Calculated properties

| Formula | Space group | Case | Functional | Remark | Result | experiment |
|---|---|---|---|---|---|---|
| Zn4SeSPo2 | I-4 | under uniaxial strain of +3% in the [110] direction, other dimensions fixed | DFT (r2SCAN) | - | calculated VBM–CBM gap 0.8 eV | - |
| KAgPo | P4/nmm | - | DFT (r2SCAN) | - | lowest zone-center optical phonon frequency (negative if imaginary) 10.68 cm⁻¹ | - |
| Cd2MgHg2ZnS6 | Cm | - | PBEsol+D3 | doubtful: it includes the strain energy of another functional's geometry | formation energy -0.7 eV atom⁻¹ | - |
| MgPb3S3Se | R3m | - | DFT (r2SCAN) | - | lowest zone-center optical phonon frequency (negative if imaginary) 37.40 cm⁻¹ | - |
| Li2GaAlO4 | I-4 | - | DFT-PBEsol | - | lowest zone-center optical phonon frequency (negative if imaginary) 246.4 cm⁻¹ | - |
| ordered Ba0.25Ca0.75Sn2 | R32 | - | DFT-PBEsol | - | lowest zone-center optical phonon frequency (negative if imaginary) -60.52 cm⁻¹ | - |
| Na2CuAsS4 | I-42m | - | DFT (r2SCAN) | - | formation energy -0.6 eV atom⁻¹ | - |
| NaAgAu2Se2 | C2/m | - | r²SCAN+D3(BJ)-ATM | - | formation energy -0.4 eV atom⁻¹ | - |
| CsNO2 | Amm2 | - | hybrid DFT (HSE06) | - | calculated minimum direct band gap 4.605 eV | - |
| Ba2SnO4 | P21/m | under 4 GPa | DFT (r2SCAN) | - | unit-cell edge length a 6.111 Å; b-axis lattice constant 6.107 Å; cell parameter along the c axis 7.482 Å; calculated density 5.856 g/cm^3; avg. NN distance r_NN 2.122 Å; average nearest-neighbor distance at the 6-coordinate Ba site 2.755 Å | Ba2SnO4 (I4/mmm): density = 6.4 g/cm³ (nanostructure, experimental, nanocrystalline powder, hydrostatic in toluene) |
| PSeCl | P3m1 | - | r²SCAN+D4 | - | m_e* 0.34 m₀ | - |
| RhPd2In3 | P4/mmm | - | DFT-PBEsol | - | cell volume per atom 17 Å³ per atom | - |
| DyYV2O8 | I-4m2 | - | PBEsol+U | - | largest atomic spin magnetic moment 4.937 μ_B | - |
| ZnMoN2 | P63/mmc | -1.5% isotropic strain within the (10-10) plane | TM | - | strain energy per atom 7.868 meV per atom; average of the two in-plane principal stresses (tension taken as positive) -8.509 GPa | - |
| Pb2TiNbO6 | P4/mmm | +2% isotropic strain within the (001) plane | DFT (r2SCAN) | - | cell volume per atom 13 Å³ per atom | - |
| HgCdSSe | P63mc | - | PET-OMat-S (machine-learned potential) | - | formation energy -0.4 eV atom⁻¹ | - |
| Sr2ScSbO6 | I4/m | - | DFT (r2SCAN) | without LO-TO splitting | highest phonon wavenumber at q = 0 (without LO–TO splitting) 788 cm⁻¹ | - |
| Ra2YMoO6 | Fm-3m | -1.5% isotropic strain within the (001) plane | DFT (r2SCAN) | - | calculated density 8.168 g/cm^3; avg. NN distance r_NN 2.189 Å; d_min(Ra–first shell) 2.955 Å; maximum distance from Ra to its first-shell neighbors 2.991 Å; perpendicular strain ε_⊥ along the (001) normal 0.919 % | - |
| Cu2Al3 | P-3m1 | - | r²SCAN-L | - | cell volume per atom 15 Å³ per atom | - |
| Mn3Fe2 | P4/mmm | - | MEAM (force field) | - | cell volume per atom 12 Å³ per atom | - |
| LuTaO4 | I41/a | - | DFT (r2SCAN) | - | calculated density 9.736 g/cm^3; avg. NN distance r_NN 1.954 Å; unit-cell edge length a 5.147 Å; cell parameter along the c axis 10.81 Å; shortest Ta nearest-neighbor distance 1.886 Å | LuTaO4 (phase not stated): density = 9.75 g/cm³ |
| ordered In0.5Ga0.5Sb | P3m1 | - | DFT-PBEsol | - | elastic stiffness constant C44 19.98 GPa; Poisson's ratio (Voigt–Reuss–Hill average) 0.284; calculated Vickers hardness (empirical relation) 3.523 GPa; polycrystalline longitudinal sound velocity 3.708 km/s; transverse sound velocity v_t of the polycrystalline aggregate 2.038 km/s; Θ_D (elastic) 213.8 K | - |
| Co3CuAl2 | P4mm | - | PBEsol+DMFT | - | max. long-lived d moment (PM state) 0.644 μ_B; largest instantaneous d-electron local moment 1.503 μ_B; quasiparticle mass renormalisation 2.022 | - |
| HgP2 | I4122 | - | optB88-vdW | - | calculated VBM–CBM gap 0.0 eV | - |